First-principles data

With DFT (r2SCAN), we obtain for wurtzite AlN with 25% Sr and 25% Sn on the cation sublattice (stress-free, one quasi-random Al24Sr12Sn12N48 cell) (remark: the same calculation in r2SCAN+rVV10 missed its lab check; the gap is narrow, which makes responses unsure) an electronic dielectric constant in the basal plane of 5.56 and a high-frequency relative permittivity ε∞ along c of 5.78. With r²SCAN+rVV10, we obtain for wurtzite GaN with 16.7% Ca and 16.7% Si on the cation sublattice ((0001) film at 0% biaxial strain, one quasi-random Ga32Ca8Si8N48 cell) (remark: this method missed its lab check) an electronic dielectric constant in the basal plane of 5.34 and a high-frequency relative permittivity ε∞ along c of 5.43.